Calculated properties

Within PBE0-D3(BJ)//ωB97X-D3(BJ), the gas-phase dissociative electron attachment e⁻ + AlMe2(OAc) → AlMe(OAc) + CH3⁻ (remark: not checked against measurements) is found to have a thermochemical threshold at 0 K of 3.62 eV.
O⁻ formation from gaseous ReOF3 by electron-induced ion-pair dissociation, leaving ReF3⁺ was studied in ωB97M-V//ωB97X-D3(BJ) (remark: not checked against measurements), where its thermochemical threshold at 0 K equals 13.54 eV.
the NH2⁻ + GeF3 fragmentation channel in DEA to gaseous GeF3(NH2) was studied in B2GP-PLYP-D3(BJ)//ωB97X-D3(BJ) (remark: not checked against measurements), where its thermochemical threshold at 0 K equals 3.22 eV.
Within CCSD(T)//ωB97X-D3(BJ), the gas-phase electron-impact dissociative ionization ZnCl + e⁻ → Zn⁺ + Cl + 2e⁻ (remark: not checked against measurements) is found to have a thermochemical threshold at 0 K of 11.49 eV.
Within ωB97M-V//ωB97X-D3(BJ), the gas-phase ion-pair formation e⁻ + GaMe(OMe)2 → Ga(OMe)2⁺ + CH3⁻ + e⁻ (remark: not checked against measurements) is found to have a thermochemical threshold at 0 K of 10.61 eV.
the gas-phase dissociative electron attachment e⁻ + SiMe3(StBu) → SiMe2(StBu)⁻ + CH3 was studied in B2GP-PLYP-D3(BJ)//ωB97X-D3(BJ) (remark: not checked against measurements), where its thermochemical threshold at 0 K equals 2.39 eV.
the gas-phase dissociative electron attachment e⁻ + MeOH → OCH3⁻ + H (parent molecule: methanol) was studied in CCSD(T)//ωB97X-D3(BJ) (remark: not checked against measurements), where its thermochemical threshold at 0 K equals 2.90 eV.
Within PBE0-D3(BJ)//ωB97X-D3(BJ), the reaction C6F14(g) + e⁻ → CF3CF2CF2CF2CF2CF2⁻(g) + F(g) (parent molecule: perfluorohexane) (remark: not checked against measurements) is found to have a thermochemical threshold at 0 K of 3.24 eV.
the gas-phase dissociative electron attachment e⁻ + GeFI2 → GeFI⁻ + I was studied in CCSD(T)//ωB97X-D3(BJ) (remark: not checked against measurements), where its thermochemical threshold at 0 K equals -0.63 eV.
the gas-phase ion-pair formation e⁻ + SiHF2Br → SiHF2⁺ + Br⁻ + e⁻ was studied in B2GP-PLYP-D3(BJ)//ωB97X-D3(BJ) (remark: not checked against measurements), where its thermochemical threshold at 0 K equals 9.28 eV.
the gas-phase ion-pair formation e⁻ + BMeI → BMe⁺ + I⁻ + e⁻ was studied in r2SCAN-D4//ωB97X-D3(BJ) (remark: not checked against measurements), where its thermochemical threshold at 0 K equals 8.28 eV.
the gas-phase ion-pair formation e⁻ + PCl2(OiPr) → PCl(OiPr)⁺ + Cl⁻ + e⁻ was studied in ωB97M-V//ωB97X-D3(BJ) (remark: not checked against measurements), where its thermochemical threshold at 0 K equals 7.17 eV.
the reaction TiH2Cl2(g) + e⁻ → TiHCl2⁻(g) + H(g) was studied in r2SCAN-D4//ωB97X-D3(BJ) (remark: not checked against measurements), where its thermochemical threshold at 0 K equals 0.66 eV.
Within ωB97M-V//ωB97X-D3(BJ), the gas-phase dissociative ionization e⁻ + Ni(CO)3(SMe2) → Ni(CO)3⁺ + Me2S + 2 e⁻ (remark: not checked against measurements; far from the other functionals; the double hybrid and the other functionals disagree) is found to have a thermochemical threshold at 0 K of 8.30 eV.
Within CCSD(T)//ωB97X-D3(BJ), dissociative electron attachment to gas-phase IrF3(NH2) producing IrF3⁻ and NH2 (remark: not checked against measurements; a ground state's spin is unsure) is found to have a thermochemical threshold at 0 K of 0.09 eV.
the gas-phase dissociative ionization e⁻ + Hf(NMe2)2(OMe) → Hf(NMe2)(OMe) + NMe2⁺ + 2 e⁻ was studied in PBE0-D3(BJ)//ωB97X-D3(BJ) (remark: not checked against measurements; a ground state's spin is unsure; the ion is taken intact, though it has a lower isomer), where its thermochemical threshold at 0 K equals 12.44 eV.
Within PBE0-D3(BJ)//ωB97X-D3(BJ), the gas-phase DEA reaction BBr2(SH) + e⁻ → BBr(SH) + Br⁻ (remark: not checked against measurements) is found to have a thermochemical threshold at 0 K of 0.92 eV.
the gas-phase dissociative ionization e⁻ + RuCpEt(CO)2 → RuCp(CO)2⁺ + C2H5 + 2 e⁻ was studied in B2GP-PLYP-D3(BJ)//ωB97X-D3(BJ) (remark: not checked against measurements), where its thermochemical threshold at 0 K equals 9.24 eV.
Within CCSD(T)//ωB97X-D3(BJ), the gas-phase dissociative electron attachment e⁻ + TiMeCl → TiCl + CH3⁻ (remark: not checked against measurements) is found to have a thermochemical threshold at 0 K of 2.79 eV.
electron-impact cracking of AlCl(SH) gas to Al(SH)⁺ + Cl + 2e⁻ was studied in CCSD(T)//ωB97X-D3(BJ) (remark: not checked against measurements), where its thermochemical threshold at 0 K equals 11.86 eV.
electron-impact cracking of TiHCl gas to TiCl⁺ + H + 2e⁻ was studied in r2SCAN-D4//ωB97X-D3(BJ) (remark: not checked against measurements), where its thermochemical threshold at 0 K equals 9.86 eV.
Within B2GP-PLYP-D3(BJ)//ωB97X-D3(BJ), the gas-phase DEA reaction ZrCl2(NH2) + e⁻ → ZrCl(NH2) + Cl⁻ (remark: not checked against measurements; a ground state's spin is unsure) is found to have a thermochemical threshold at 0 K of 1.96 eV.
Within r2SCAN-D4//ωB97X-D3(BJ), gas-phase ion-pair production with cation rearrangement (e⁻ + RuO2H2 → Ru(O)H2⁺ + O⁻ + e⁻) (remark: not checked against measurements) is found to have a thermochemical threshold at 0 K of 12.43 eV.
Within r2SCAN-D4//ωB97X-D3(BJ), electron-impact cracking of TeOCl gas to TeCl⁺ + O + 2e⁻ (remark: not checked against measurements) is found to have a thermochemical threshold at 0 K of 12.64 eV.